triclinic ordered Ba0.5Ca0.5O2 (space group P-1) | r2SCAN | volume: 15.1 Å³ per atom
cubic MgNi2Sb (space group Fm-3m) | r2SCAN | formation energy: -0.20 eV/atom
tetragonal HfVAs (space group I4/mmm) | r2SCAN | volume: 16.3 Å³ per atom
NaYbSe2 (space group R-3m), (10-14) surface | r²SCAN+rVV10 | surface energy σ: 0.55 J m-2
trigonal Ni31Si12 (space group P321) | PBEsol | compression modulus: 226 GPa
Fe6GaAl5 (space group Cmmm), (132) surface, slab: large | RPBE | energy of hydrogen adsorption with the revised Perdew–Burke–Ernzerhof (RPBE) functional: -0.427 eV
Zr6RuO (space group P-1) | r2SCAN | G: 65 GPa | modulus of elasticity: 168 GPa
(0001) hexagonal K3Ta3O6(BO3)2 surface (space group P-62m) | r2SCAN | surface energy σ: 0.80 J m-2
tetragonal RbTl2In2 (space group I4/mmm) | r²SCAN+rVV10 | crystallographic density Dx: 7.44 g/cm³ | signed distance to the hull of all other phases (positive above): 7 meV atom⁻¹ | E_coh per atom: 2.32 eV/atom | DOS(EF): 0.41 per eV per atom
triclinic Ba7La16Cu4MgPt4O40 (space group P1) | r²SCAN+U | G: 49 GPa | modulus of elasticity: 128 GPa
rhombohedral CaGdO2 (space group R-3m), Co in an interstitial position | r2SCAN (remark: with one O atom pushed out of its site, with the framework broken) | binding energy of a single interstitial Co atom: -3.95 eV
cubic Co2MnSn (space group Fm-3m) | r2SCAN | largest atomic magnetic moment: 3.40 μB | magnetization: 1.15 T | magnitude of the spin polarization at the Fermi level: 29 % | energy change from FM to the most stable non-FM ordering: 103 meV per magnetic atom; vs measured: ordered moment 3.6 μB (L2_1, for Mn); Co2MnSn (Fm-3m): saturation magnetisation 0.993 T (298 K, effective magnetisation, includes small anisotropy contribution; 100 nm film, ferromagnetic resonance)
orthorhombic YAl (space group Cmcm) | PBEsol | formation energy: -0.42 eV/atom
monoclinic PbSc8Si7O28 (space group Cm), nonmagnetic calculation | r²SCAN0 | calculated bandgap energy: 6.35 eV
tetragonal ScMnAl4 (space group I4/mmm) | r2SCAN | spin polarization of the current (negative for minority spin): 2 % | ωp,min over all directions: 2.30 eV | free-carrier plasma frequency along the direction where it is highest: 4.26 eV | resistivity–mean free path product: 19.9 10⁻¹⁶ Ω m² | best-axis ρλ product: 15.6 10⁻¹⁶ Ω m² | ρ × λ (worst-case axis): 45.2 10⁻¹⁶ Ω m²
chalcopyrite AgGaSe2 | an optimally tuned hybrid with spin-orbit coupling | calculated bandgap energy: 1.66 eV; vs measured: band gap 1.8 eV (chalcopyrite, 298 K, direct)
beta-Bi2Ti4O11, Cu-on-Bi substitution | the study of a defect (r²SCAN, against HSE06's band edges) | ΔHf of the defect at EF = E_VBM + Eg/2 in its most favorable growth limit: 1.52 eV
Sr3SbBO3 (space group P63/mmc) | an optimally tuned hybrid (PBE-based, with a spin-orbit correction) | calculated Eg^dir − Eg (optimally tuned hybrid): 0.16 eV
monoclinic Rb2Ge2S5 (space group C2/c), neutral S vacancy defect | r²SCAN+rVV10 | change in net magnetic moment per vacancy: 0.00 μB
trigonal Li2PoBr6 (space group P-31m) | r²SCAN+rVV10 | net magnetization: 0.00 μB per atom
(110) tetragonal Na2HgO2 surface (space group I4/mmm) | the study of adsorption in HSE06+D4 (starting from r²SCAN's structures) | ΔE_ads of H (HSE06-D4): -0.05 eV
tetragonal Ni6InTe2 (space group I4mm) | r2SCAN | volume: 15.1 Å³ per atom
tetragonal Co5Pt4 (space group I4/mmm) | r2SCAN | RMS Fermi velocity vF,rms: 4.48 10⁵ m/s | a-axis plasma energy ħω_p: 5.41 eV | plasma frequency ωp along b: 5.41 eV | ωp,c: 5.82 eV
monoclinic RbNbSBr4 (space group C2) | r2SCAN | compression modulus: 10 GPa
(001) tetragonal ordered Ba0.5Sr0.5O surface (space group I41/amd) | r2SCAN | surface energy σ: 0.50 J m-2
(10-14) rhombohedral HfNbC2 surface (space group R-3m) | BEEF-vdW, on RPBE's structures | energy of adsorption Ead of hydrogen at the BEEF-vdW level: 0.02 eV | energy of adsorption Ead of nitrogen at the BEEF-vdW level: 0.13 eV | E_ads(H) − E_ads(N) (BEEF-vdW): -0.11 eV
trigonal HfMo2O8 (space group P-31c) | r²SCAN+rVV10 | crystallographic density Dx: 4.96 g/cm³ | signed distance to the hull of all other phases (positive above): 22 meV atom⁻¹ | E_coh per atom: 6.33 eV/atom
(111) tetragonal ZrZn2In surface (space group P4/mmm) | RPBE | energy of oxygen adsorption with the revised Perdew–Burke–Ernzerhof (RPBE) functional: -1.31 eV | CO adsorption energy (RPBE): -1.31 eV | RPBE-calculated ΔE_ads(O) − ΔE_ads(CO): 0.00 eV
ZrNiPb (space group F-43m) | r²SCAN+rVV10 | net magnetization: 0.00 μB per atom
(010) monoclinic Fe8Co2Ga surface (space group C2/m) | r2SCAN | WF: 3.83 eV
orthorhombic Zr5Mn (space group Cmmm) | r2SCAN | net magnetization: 0.00 μB per atom
tetragonal ZnP4 (space group P41212) | r²SCAN+rVV10 | formation energy: -0.15 eV/atom